First-principles data

| crystal | functional | Hf-H distance (new bond, first product) [Å] | MBO(Hf–H) for the new bond in the first product | Hirshfeld atomic charge of hafnium in product 1 [e] | length of the newly formed Al–O bond in the second product [Å] | Mayer bond order of the second product's new aluminum–oxygen bond | Hirshfeld charge of the aluminum atom in the second product [e] |
|---|---|---|---|---|---|---|---|
| homogeneous gas reaction in which HfH3(CH3O) and AlH3 swap ligands to yield HfH4 and AlH2(CH3O) | ωB97X-D3(BJ) | 1.85 | 0.96 | 0.76 | 1.69 | 1.17 | 0.56 |